With r2SCAN, we obtain for trigonal Ni2AlCu3 (space group P3m1) a mean density of states in a window of roughly ±0.2 eV centred on EF of 0.656 states/eV per atom, a spin polarisation near the Fermi level of -39.64 % and a largest local spin magnetic moment μ_spin of 0.575 μ_B.

With r2SCAN, we obtain for triclinic Al5Cu (space group P-1) (using the AgAl5 cell parameters) a mean density of states in a window of roughly ±0.2 eV centred on EF of 0.342 states/eV per atom.

With LDA, we obtain for monoclinic InP3Sb4 (space group Cm) (using the InB3Sb4 cell parameters) a mean density of states in a window of roughly ±0.2 eV centred on EF of 0.455 states/eV per atom.

Calculations on tetragonal Zn2NbTi (space group P4/mmm) ([100] axis strained uniaxially by +2%) with r2SCAN yield a mean density of states in a window of roughly ±0.2 eV centred on EF of 0.618 states/eV per atom, an avg. Fermi velocity vF of 4.153 10⁵ m/s, a strain energy Es of 2.550 meV/atom and a σ (uniaxial, tension positive) of 2.702 GPa.

Calculations on B2 AlPd (space group Pm-3m) (under biaxial strain of -1.2% in the (001) plane) with PBEsol yield a mean density of states in a window of roughly ±0.2 eV centred on EF of 0.316 states/eV per atom and an avg. Fermi velocity vF of 10.41 10⁵ m/s.

Calculations on tetragonal InZnSc2 (space group P4/mmm) (under +6.75% shear between [100] and [001]) with WC yield a mean density of states in a window of roughly ±0.2 eV centred on EF of 0.793 states/eV per atom and an avg. Fermi velocity vF of 2.768 10⁵ m/s.

With r2SCAN, we obtain for cubic AgNaK2F6 (space group Fm-3m) (remark: doubtful: a missing or small moment may come from starting with too little spin, or none) a mean density of states in a window of roughly ±0.2 eV centred on EF of 0.908 states/eV per atom.

With PBEsol, we obtain for tetragonal PtSrBa (space group I4mm) (using the BaSrCu cell parameters) a mean density of states in a window of roughly ±0.2 eV centred on EF of 0.629 states/eV per atom and a Drude plasma energy ħω_p along the c axis of 2.369 eV.

Calculations on tetragonal Mo2Si (space group I4/mcm) with PBEsol yield a mean density of states in a window of roughly ±0.2 eV centred on EF of 0.772 states/eV per atom.

With PBEsol, we obtain for trigonal V4As2CN (space group P-3m1) (using the V4Au2CN cell parameters) a mean density of states in a window of roughly ±0.2 eV centred on EF of 1.033 states/eV per atom.

With HSE06, we obtain for rhombohedral Ag3BaSi (space group R3m) a mean density of states in a window of roughly ±0.2 eV centred on EF of 0.315 states/eV per atom.

Calculations on trigonal InCaGe (space group P3m1) (using the BaInGe cell parameters) with HSE06 yield a mean density of states in a window of roughly ±0.2 eV centred on EF of 0.443 states/eV per atom and an avg. Fermi velocity vF of 5.935 10⁵ m/s.

With HSE03, we obtain for cubic GaMo6Si (space group Pm-3) a mean density of states in a window of roughly ±0.2 eV centred on EF of 0.389 states/eV per atom.

Calculations on hexagonal Zr6Ge2Al (space group P-62m) with LDA yield a mean density of states in a window of roughly ±0.2 eV centred on EF of 1.114 states/eV per atom.

Calculations on orthorhombic RuW2NbC4 (space group Cmm2) with PBEsol yield a mean density of states in a window of roughly ±0.2 eV centred on EF of 0.261 states/eV per atom, a Voigt–Reuss–Hill shear modulus of 249.2 GPa, a Young's modulus (Voigt–Reuss–Hill average) of 610.7 GPa, a νH of 0.226, a speed of sound (longitudinal, polycrystalline) of 7.562 km/s and a speed of sound (shear waves, polycrystal) of 4.502 km/s.

Calculations on hexagonal AlTi4GeN2 (space group P-6m2) with PBEsol yield a mean density of states in a window of roughly ±0.2 eV centred on EF of 0.442 states/eV per atom, a Voigt–Reuss–Hill shear modulus of 113.5 GPa, a Young's modulus (Voigt–Reuss–Hill average) of 279.7 GPa, a C11 of 304.2 GPa, a C12 of 98.06 GPa and a C13 of 112.5 GPa.